Computed values

At the r²SCAN+rVV10 level, glassy Hf16.5Zr8.4Si6.6Al5.1O48.8N14.6 (remark: a learned potential made the glass) shows a density of 6.82 g/cm³.
At the r²SCAN+rVV10 level, glassy Zn/Al-doped In2O3 (12 cation % Zn and 7 cation % Al) (remark: a learned potential made the glass) shows a density of 6.56 g/cm³.